Simulation summary

compound & symmetry & case & method & remark & result \\
\hline
ordered AlSe$_{0.5}$S$_{0.5}$ & #187 & zinc substitutional on aluminum (next to 1 Al and 3 S), site fraction 1/16 & DFT-LDA & doubtful & total spin magnetic moment of the cell 0.000 Bohr magnetons; largest on-site spin moment 0.000 Bohr magnetons \\
monoclinic Ga$_{2}$Se$_{3}$ & - & lead substitutional on gallium (site 2 of 2), site fraction 1/12 & DFT (PBE) & doubtful: the moment doesn't fit the electron count, so bands are partly filled on this k-mesh & total spin magnetic moment of the cell 0.653 Bohr magnetons; largest on-site spin moment 0.073 Bohr magnetons \\
B1 AgCl & - & manganese substitutional on silver, site fraction 1/16 & r2SCAN meta-GGA & doubtful: the moment doesn't fit the electron count, so bands are partly filled on this k-mesh & total spin magnetic moment of the cell 4.963 Bohr magnetons; largest on-site spin moment 4.530 Bohr magnetons \\
InAlO$_{3}$ & #155 & nitrogen substitutional on oxygen (4-fold site), dopant: N, 16.7% & RPBE & - & total spin magnetic moment of the cell 1 Bohr magnetons; largest on-site spin moment 0.264 Bohr magnetons \\
NaHS & #11 & neutral hydrogen vacancy, 36-site supercell & WC & - & total spin magnetic moment of the cell 1 Bohr magnetons; largest on-site spin moment 0.691 Bohr magnetons \\
GeSi$_{5}$ & #164 & aluminum substitutional on germanium, site fraction 1/8 & DFT-LDA & doubtful & total spin magnetic moment of the cell 0.333 Bohr magnetons; largest on-site spin moment 0.054 Bohr magnetons \\
AlGaS$_{2}$Te & #44 & bismuth substitutional on tellurium (next to 2 Ga), site fraction 1/6 & DFT (PBEsol) & - & total spin magnetic moment of the cell 1 Bohr magnetons; largest on-site spin moment 0.276 Bohr magnetons \\
ordered LiCl$_{0.5}$Br$_{0.5}$ & #123 & neutral native lithium interstitial, 32-site supercell & DFT (PBEsol) & - & total spin magnetic moment of the cell 1 Bohr magnetons; largest on-site spin moment 0.884 Bohr magnetons \\
Ge$_{2}$SiN$_{4}$ & #122 & gallium substitutional on germanium, site fraction 1/8 & DFT-LDA & - & total spin magnetic moment of the cell 1 Bohr magnetons; largest on-site spin moment 0.047 Bohr magnetons \\
HfZrO$_{3}$S & #25 & neutral native zirconium interstitial, 24-site supercell & r2SCAN meta-GGA & - & total spin magnetic moment of the cell 0.000 Bohr magnetons; largest on-site spin moment 0.000 Bohr magnetons \\
ordered Sc$_{0.4}$In$_{0.4}$Al$_{0.2}$N & #12 & neutral nitrogen vacancy (next to 2 In and 4 Sc), 30-site supercell & HSE06 hybrid DFT & doubtful & total spin magnetic moment of the cell 0.000 Bohr magnetons; largest on-site spin moment 0.000 Bohr magnetons \\
beta-Si$_{3}$N$_{4}$ & - & carbon substitutional on nitrogen (site 1 of 2), site fraction 1/16 & DFT (PBEsol) & - & total spin magnetic moment of the cell 1 Bohr magnetons; largest on-site spin moment 0.349 Bohr magnetons \\
L12 MnPt$_{3}$ & #221 & neutral platinum vacancy, 32-site supercell & PW91 & doubtful & total spin magnetic moment of the cell 33.22 Bohr magnetons \\
RbLaRu$_{2}$O$_{6}$ & #123 & neutral oxygen vacancy (site 1 of 3), 30-site supercell & r2SCAN meta-GGA & doubtful & total spin magnetic moment of the cell 11.74 Bohr magnetons; largest on-site spin moment 1.657 Bohr magnetons \\
AlN & #216 & neutral nitrogen vacancy, 32-site supercell & DFT (PBE) & doubtful: the moment doesn't fit the electron count, so bands are partly filled on this k-mesh & total spin magnetic moment of the cell 0.718 Bohr magnetons; largest on-site spin moment 0.016 Bohr magnetons \\
zinc blende CdSe & #216 & manganese substitutional on cadmium, dopant: Mn, 25% & MS2 & - & total spin magnetic moment of the cell 5 Bohr magnetons; largest on-site spin moment 4.233 Bohr magnetons \\
zinc blende Si$_{0.5}$Ge$_{0.5}$ & - & bismuth substitutional on germanium, site fraction 1/16 & r2SCAN meta-GGA & doubtful & total spin magnetic moment of the cell 0.333 Bohr magnetons; largest on-site spin moment 0.011 Bohr magnetons \\
MnSe & #12 & neutral interstitial nitrogen atom, biaxial ε$_{∥}$ = +2% on (11$\bar{2}$0), 36 atoms/cell & HSE06 hybrid DFT & doubtful & total spin magnetic moment of the cell 0.500 Bohr magnetons; largest on-site spin moment 4.416 Bohr magnetons \\
ZrSnS$_{3}$Se & #156 & neutral sulfur vacancy (site 2 of 3), 24-site supercell & DFT-LDA & doubtful: the moment doesn't fit the electron count, so bands are partly filled on this k-mesh & total spin magnetic moment of the cell 0.850 Bohr magnetons; largest on-site spin moment 0.258 Bohr magnetons \\
Li$_{4}$NF & #88 & neutral fluorine vacancy, 24-site supercell & PBE+D3(BJ) & - & total spin magnetic moment of the cell 1 Bohr magnetons; largest on-site spin moment 0.029 Bohr magnetons \\
MoTe$_{4}$Br & #2 & bismuth substitutional on tellurium (site 3 of 4), site fraction 1/16 & PBE+D3(BJ) & doubtful & total spin magnetic moment of the cell 0.902 Bohr magnetons \\
rock-salt CaTe & Fm-3m & neutral Ca vacancy, 32-atom cell & revPBE+D3(BJ) & doubtful & total spin magnetic moment of the cell 0.237 Bohr magnetons; largest on-site spin moment 0.030 Bohr magnetons \\
BN & P-6m2 & neutral N interstitial, 36-atom cell & rev-vdW-DF2 & - & total spin magnetic moment of the cell 0.998 Bohr magnetons; largest on-site spin moment 0.143 Bohr magnetons \\
ordered InP$_{0.5}$As$_{0.5}$ & #115 & neutral arsenic vacancy, 32-site supercell & HSE06 hybrid DFT & doubtful & total spin magnetic moment of the cell 1 Bohr magnetons \\